- Na2AgSnCl6 (No. 146): r²SCAN+rVV10 mean net atomic charge of Na from Bader analysis 0.89 e, mean net atomic charge of Ag from Bader analysis 0.67 e, mean net atomic charge of Sn from Bader analysis 1.63 e, mean net atomic charge of Cl from Bader analysis -0.68 e
- Sr2Mn2O4Te (No. 62): r²SCAN mean net atomic charge of Sr from Bader analysis 1.59 e, mean net atomic charge of Mn from Bader analysis 1.61 e, mean net atomic charge of O from Bader analysis -1.29 e, mean net atomic charge of Te from Bader analysis -1.26 e